When the gas-phase dissociation Mo(MeCp)(CO)(NO) → Mo(CO)(NO) + MeCp is calculated with PBE0-D3(BJ)//ωB97X-D3(BJ) (remark: not checked against measurements; the double hybrid and the other functionals disagree; a ground state's spin is unsure), the bond dissociation energy at 0 K is 4.39 eV. When the reaction Si-H* + SiCl4 → Si-Cl* + SiHCl3 on Si(110) surface with each topmost Si atom capped by one hydrogen atom (supercell area of 1.25 nm²) is calculated with optB88-vdW//r²SCAN+rVV10 (remark: r2SCAN+rVV10 missed its lab check on barriers), the activation barrier (from the adsorbed state) is 1.87 eV and the transition-state energy (relative to the separated reactants) is 1.45 eV. When the etch step (*Ge)2(*SiCl)GeCl + H(g) → (*Ge)(*SiCl)GeHCl + *Ge• (H• breaking the Ge-Ge back bond) on Si$_{0.5}$Ge$_{0.5}$(100)(2×1) with two Cl per dimer (one on each atom) (at a site with one Ge that starts bonded to Cl at 2.16, Ge at 2.44, Ge at 2.45 and Si at 2.47 Å, whose 2.45 Å bond breaks, 1.22 nm² cell) is calculated with r²SCAN+rVV10 (remark: one random arrangement of the alloy), the change in the cell's outward dipole (with the products adsorbed, from the surface before the step) is 0.04 e Å. We ran rev-vdW-DF2//r²SCAN+rVV10 on the etch reaction NiF2(s) + Hhfac(g) → NiF(hfac)(g) + HF(g) of bulk crystalline NiF$_{2}$ in P42/mnm (remark: only r2SCAN+rVV10 has a lab check's verdict) and found that its overall reaction energy per atom removed is 1.83 eV. We ran RPBE//rev-vdW-DF2 on the decomposition of surface-bound MoO$_{2}$F to surface-bound MoOF and oxygen adatom on Mo(321) and found that its activation barrier from the adsorbed reactant is 0.62 eV. We ran B2GP-PLYP-D3(BJ)//ωB97X-D3(BJ) on the neutral H-loss channel leading to rearranged BH$_{2}$(PH$_{3}$)⁻ in gas-phase DEA to BH$_{3}$(PH$_{3}$) (remark: not checked against measurements) and found that its thermochemical threshold energy at 0 K is 1.03 eV. When the gas-phase addition MoO2Br2 + HI → MoO(OH)Br2I is calculated with transition-state theory with Eckart tunneling on PBE0-D3(BJ)//ωB97X-D3(BJ) (remark: not checked against measurements; part of the path wasn't followed, so the barrier may be higher; may be far slower at low pressure), the log10 of the rate constant in cm³ molecule⁻¹ s⁻¹ (100 °C, high-pressure limit) is -20.5, the log10 of the rate constant in cm³ molecule⁻¹ s⁻¹ (200 °C, high-pressure limit) is -19.1, the log10 of the rate constant in cm³ molecule⁻¹ s⁻¹ (300 °C, high-pressure limit) is -18.2 and the log10 of the rate constant in cm³ molecule⁻¹ s⁻¹ (400 °C, high-pressure limit) is -17.5. When the gas-phase dissociation Zn(EtCp)2⁻ (rearranged) → Zn(EtCp)⁻ (as loosely held pieces) + EtCp is calculated with ωB97M-V//ωB97X-D3(BJ) (remark: not checked against measurements), the dissociation energy at 0 K is 1.10 eV.